Calculated properties

tetragonal HgGa4As4S [I-4, no. 82] was studied in the study of doping limits (r2SCAN, against HSE06's band edges), where its p-type doping limit above the VBM equals 0.72 eV and its upper limit of the Fermi level under n-type doping, measured down from the CBM equals 0.39 eV.

tetragonal Zr2CoCuSn2 [I-42d, no. 122] was studied in r2SCAN+rVV10, where its magnetic moment equals 0.00 μ_B/atom.